Computed values

Task: estimate the DFT (r2SCAN) result for WMo4Cr (P4/mmm).
Answer: μ_0M 0.041 T and Fermi-level spin polarization -13 %

Q: What does DFT (r2SCAN) give for monoclinic Mg1 O6 Re1 Yb2 (P2_1/c, no. 14)?
A: The μ_0M is 0.10 T and the Fermi-level spin polarization is 100 %.

Task: estimate the DFT (r2SCAN) result for rhombohedral Am1 Li1 S2 (R-3m, no. 166).
Answer: μ_0M 0.82 T and Fermi-level spin polarization 100 %

Q: What does r2SCAN+U give for anapaite (Ca2Fe(PO4)2·4H2O)?
A: The μ_0M is 0.20 T.

Q: What does DFT (r2SCAN) give for tetragonal Fe1 Pd6 V1 (P4/mmm, no. 123)?
A: The μ_0M is 0.60 T and the Fermi-level spin polarization is 17 %.

Q: What does r2SCAN+rVV10 give for rhombohedral Ce1 Cs4 La3 Te8 (R-3m, no. 166)?
A: The μ_0M is 0.017 T.

Q: What does DFT (r2SCAN) give for orthorhombic Al6 Co5 Mn1 (Cmmm, no. 65)?
A: The μ_0M is 0.14 T and the Fermi-level spin polarization is -50 %.

Task: estimate the DFT (r2SCAN) result for La4ScZn5 (P4/mmm).
Answer: μ_0M 0.034 T and Fermi-level spin polarization 5 %